DFT results

We ran r2SCAN on elemental silicon (Si) in Fd-3m (one-dimensional strain normal to (110), laterally clamped) and found that its length of the most stretched Si–Si bond at 15% tensile strain is 2.564 angstrom, its length of the most stretched Si–Si bond at 18% tensile strain is 2.612 angstrom, its length of the most stretched Si–Si bond at 21% tensile strain is 2.660 angstrom, its length of the most stretched Si–Si bond at 24% tensile strain is 2.710 angstrom, its length of the most stretched Si–Si bond at 27% tensile strain is 2.765 angstrom and its length of the most stretched Si–Si bond at 30% tensile strain is 2.816 angstrom.